Computed values

| Compound | Symmetry | Case | Functional | Remark | Substitution energy [eV] |
|---|---|---|---|---|---|
| tetragonal zinc orthotitanate | - | S-on-O substitution (S_O) (next to 1 Ti and 3 Zn), 1 out of 16 | PBEsol | - | 2.8 |
| NiScLaS₃ | P2₁/m | Cl-on-S substitution (Cl_S) (4-fold site), 1 out of 12 | PET-OMat-S (machine-learned potential) | - | 0.4 |
| Ir₆CrV | P-6m2 | Fe-on-Ir substitution (Fe_Ir) (site 2 of 2), 1 out of 18 | r2SCAN+rVV10 | - | 0.9 |
| NbIr | Pmma | Ti substituting for Nb (site 2 of 2), 1 in 12 | vdW-DF-cx | doubtful: it includes the strain energy of another functional's geometry | -0.4 |
| antiperovskite Sr₃NBi | - | Ge-on-N substitution (Ge_N), 1 out of 7 | PET-OMat-S (machine-learned potential) | - | 2.5 |
| Ge₂SnF₈ | C2/m | O-on-F substitution (O_F) (site 3 of 3), 1 out of 24 | rVV10 | - | 2.4 |
| WTa₂Zr₂C₅ | C2/m | O-on-C substitution (O_C) (next to 3 Ta and 3 Zr), 1 out of 15 | HSE06 | - | -3.0 |
| GaIn₃Sc₂N₆ | Cm | O-on-N substitution (O_N) (site 6 of 6), 1 out of 24 | LDA | doubtful: it includes the strain energy of another functional's geometry | -2.1 |
| MoNb₅ | P4/mmm | Ti-on-Nb substitution (Ti_Nb) (site 1 of 3), 1 out of 20 | HSE06 | doubtful: it includes the strain energy of another functional's geometry | 0.3 |
| GaCo₂Zr₅ | I4/mcm | Li-on-Ga substitution (Li_Ga), 1 out of 4 | r²SCAN | - | 2.3 |
| 6R-tantalum(IV) sulfide | - | Pt-on-Ta substitution (Pt_Ta) (site 1 of 2), 1 out of 8 | r2SCAN+D3(BJ) | - | 3.2 |
| CdNa₆Ge₂ | C2/m | Al-on-Cd substitution (Al_Cd), 1 out of 4 | r²SCAN | - | 0.4 |
| TiSi₂C₃ | P3m1 | Zr-on-Ti substitution (Zr_Ti), 1 out of 9 | r²SCAN | - | 0.7 |
| AlAuNiHf | P-3m1 | Ta-on-Hf substitution (Ta_Hf), 1 out of 8 | MS-PBEl | doubtful: it includes the strain energy of another functional's geometry | 1.3 |
| SnPb₅S₂Te₄ | Pm | Sb-on-Pb substitution (Sb_Pb) (site 3 of 5), 1 out of 10 | PBEsol | - | 1.1 |
| CrMoNbTa | F-43m | Ag-on-Mo substitution (Ag_Mo), 1 out of 8 | HSE06 | doubtful: it includes the strain energy of another functional's geometry | 1.3 |
| La₄NS₃Cl₃ | P6₃mc | As-on-N substitution (As_N), 1 out of 4 | r²SCAN | doubtful | 3.6 |
| In₃Rh₂Hf₃ | P31m | Ga-on-In substitution (Ga_In), 1 out of 18 | r2SCAN+SOC | doubtful: it includes the strain energy of another functional's geometry | -0.1 |
| TiPd6In | P4/mmm | Nb substituting for Ti, 1 in 4 | HSE06 | - | 0.5 |
| NiPtRuV | Pmmm | Nb-on-vanadium substitution (Nb_V), 1 out of 8 | PET-OMat-S (machine-learned potential) | - | -0.2 |
| Ni6Cu4Sn3Bi | Cm | Ga substituting for Sn (8-fold site), 1 in 9 | r²SCAN | - | -0.6 |
| cubic boron nitride | - | Cd-on-B substitution (Cd_B), 1 out of 27 | PBEsol | - | 12.3 |
| In2PbCl2Br2 | P-1 | Ga substituting for Pb, 1 in 5 | rVV10 | - | 0.9 |
| ordered Ga₀.₆₂₅Al₀.₃₇₅Sb | Cm | Se-on-Sb substitution (Se_Sb) (site 2 of 8), 1 out of 24 | PET-MAD-S 1.6+D3(BJ) (machine-learned potential) | - | -0.2 |